First-principles data

Q: What does GGA-PBEsol give for substitutional P on the Ir site at the 1/2⟨110⟩ 60° dislocation in cubic iridium (Ir) in Fm-3m (Burgers vector 1/2⟨110⟩, line along ⟨110⟩, glide plane (111), one defect per 8.1 Å of line)?
A: The shortest bond length of P at the dislocation core is 2.27 Å, the Löwdin atomic charge of P at the dislocation core is 0.06 e, the distance of the lowest-energy site from the dislocation core centre is 4.7 Å and the excess Voronoi volume of the lowest-energy site, evaluated in the undecorated dislocation core is 8.2 %.